According to detailed balance with unit sticking on r2SCAN+rVV10//rev-vdW-DF2, HCHO on Rh(100) (remark: the same calculation in rev-vdW-DF2 missed its lab check on binding energies) has a log10 of the desorption rate constant in s⁻¹ (200 °C) of -2.1, a log10 of the desorption rate constant in s⁻¹ (300 °C) of 1.3 and a log10 of the desorption rate constant in s⁻¹ (400 °C) of 3.6. At the detailed balance with unit sticking on optB88-vdW//rev-vdW-DF2 level, HCN on Pt(111) (remark: the same calculation in rev-vdW-DF2 missed its lab check on binding energies) shows a log10 of the desorption rate constant in s⁻¹ (200 °C) of 5.7, a log10 of the desorption rate constant in s⁻¹ (300 °C) of 7.6 and a log10 of the desorption rate constant in s⁻¹ (400 °C) of 8.9. According to detailed balance with unit sticking on optB88-vdW//rev-vdW-DF2, CH3F adsorbed on Al/Cu-terminated η2-CuAl (001) (b < c < a axis convention) (remark: the same calculation in rev-vdW-DF2 missed its lab check on binding energies) has a log10 of the desorption rate constant in s⁻¹ (200 °C) of 11.0, a log10 of the desorption rate constant in s⁻¹ (300 °C) of 11.6 and a log10 of the desorption rate constant in s⁻¹ (400 °C) of 12.0. At the detailed balance with unit sticking on RPBE//rev-vdW-DF2 level, Al(N(CH3)2)2(Me-amd) adsorbed on Al-terminated NiAl(100) (Me-amd: N,N'-dimethylacetamidinate) (remark: the same calculation in rev-vdW-DF2 missed its lab check on binding energies) shows a log10 of the desorption rate constant in s⁻¹ (200 °C) of 7.2, a log10 of the desorption rate constant in s⁻¹ (300 °C) of 10.0 and a log10 of the desorption rate constant in s⁻¹ (400 °C) of 11.9.